Simulation summary

K2U2MoO10 (space group No. 14) by r2SCAN => distance to the convex hull 0.0 meV per atom, atomization energy per atom 5.95 eV/atom, ρ 5.13 g cm⁻³, formation energy with SOC -2.856 eV/atom